Simulation summary

Crystal & Space group & System & experimental value & Functional & Remark & Result \\
\hline
HfTi2SiC4(11-20) surface & P3m1, no. 156 & 5.0 Å film & - & r²SCAN & - & ionization energy 3.93 eV \\
CaAu2O4 & I41/a, no. 88 & selenium substitutional on oxygen, 1 in 16 & - & HSE & - & lattice constant a 6.138 Å; lattice constant c 10.23 Å; mean distance from the doped site to its 2 nearest neighbours 2.348 Å; change in volume per atom 5.670 % \\
Pt2Pd5(001) surface & C2/m, no. 12 & 6.1 Å film & - & BEEF-vdW & - & density of states within about 0.2 eV of the Fermi level 1.821 states/eV per atom \\
In4Al3As6Sb & Cm, no. 8 & tin substitutional on indium (site 1 of 4), 1 in 12 & - & HSE & doubtful: it includes the strain energy of another functional's geometry & substitution energy 1.41 eV \\
ordered Sn0.25Ge0.5Si0.25Se2 & P2, no. 3 & gallium substitutional on germanium (site 2 of 2), 1 in 8 & - & HSE & - & net spin moment of the cell 1 μB; largest spin moment on one atom 0.070 μB \\
La2TiIr3Si4 & P-4m2, no. 115 & neutral silicon monovacancy (site 3 of 3), 30-atom cell & - & r²SCAN+SOC & - & density of states within about 0.4 eV of the Fermi level 0.645 states/eV per atom \\
Cr3Si-type Nb3Rh & - & antimony substitutional on rhodium, 1 in 8 & - & r²SCAN & - & density of states within about 0.4 eV of the Fermi level 0.834 states/eV per atom \\
In2Ga3P5 & C2 & neutral P vacancy (site 1 of 3), 30-atom cell & Ga0.6In0.4P (alloy, F-43m): optical gap 1.85 eV (continuous film 3-3.5 nm thick on GaP(111), ion-implanted and annealed, light absorption edge extrapolation) & LDA & - & calculated widest gap near the Fermi level 0.863 eV; calculated gap between filled and empty levels 0.000 eV \\
BaSrGe4Sb4 & P2/m & - & - & GGA-PBEsol & - & transverse speed of sound in a polycrystal 2.176 km/s; elastic Debye temperature 235.8 K \\
MgNb2Rh3(110) surface & P4/mmm, no. 123 & 8.3 Å film & - & BEEF-vdW & doubtful: it includes the strain energy of another functional's geometry & surface energy 1.98 J/m2 \\
TaP & I41md, no. 109 & molybdenum substitutional on tantalum, 1 in 18 & - & r²SCAN+rVV10+SOC & - & calculated gap between filled and empty levels 0.000 eV \\
Zr2Nb9 & C2/m, no. 12 & - & - & LDA & - & calculated band gap 0.00 eV \\
Nb2RuSi2 & C2/m & - & - & r²SCAN & - & lattice constant a 8.609 Å; lattice constant b 8.609 Å; lattice constant c 4.082 Å \\
PrO & Fm-3m & - & - & HSE & - & largest spin moment on one atom 2.253 μB \\
WMn2Si & Fm-3m & (110) surface, 4.1 Å film & - & HSE & - & density of states within about 0.2 eV of the Fermi level 0.451 states/eV per atom; spin polarisation near the Fermi level 23.71 %; largest spin moment on one atom 3.440 μB \\
chalcopyrite ZnSnSb2 & - & phosphorus substitutional on zinc, 1 in 8 & - & r²SCAN & doubtful: the k-mesh, or the interpolation on it, may be too coarse & lattice constant a 6.460 Å; lattice constant c 12.25 Å; change in volume per atom 0.955 % \\
Ag2BiSbF8 & I4/mmm, no. 139 & - & - & PBEsol+D3(BJ) & - & calculated band gap 1.73 eV \\
ScFe4P2 & P42/mnm, no. 136 & platinum substitutional on iron, 1 in 16 & - & optB86b-vdW & doubtful: it includes the strain energy of another functional's geometry & substitution energy -0.04 eV \\
RuAl6 & Cmcm & Mg substituting for Ru, 1 in 4 & - & SOGGA11 & doubtful: it includes the strain energy of another functional's geometry & substitution energy 3.94 eV \\
Al2B4N5P & R3 & - & - & GW (G₀W₀@r²SCAN) & - & calculated band gap 2.89 eV \\
ordered Hf0.5Ti0.5Nb3 & Cmmm, no. 65 & tantalum substitutional on niobium (next to 2 Hf, 10 Nb and 2 Ti), 1 in 24 & - & HSE & - & density of states within about 0.4 eV of the Fermi level 1.226 states/eV per atom \\
Rb4CdP2 & R-3m & Ge substituting for P, 1 in 8 & - & DD-RSH-CAM & - & net spin moment of the cell 1 μB; largest spin moment on one atom 0.272 μB \\
GaAlBP3 & Cm, no. 8 & neutral gallium monovacancy (site 2 of 2), 36-atom cell, from the pure elements & - & BLYP & doubtful: it includes the strain energy of another functional's geometry & defect formation energy 3.26 eV \\
Zr5TaIr2 & P-4m2 & - & - & r²SCAN & - & calculated band gap 0.00 eV \\